First-principles data

r²SCAN run on copper indium gallium oxide (Cu2InGaO4) (#10) finished: mean distance from the Ga site to its 6 nearest neighbours = 2.018 Å
r²SCAN run on Ga2Si2O7 (#12) finished: mean distance from the Ga site to its 6 nearest neighbours = 2.019 Å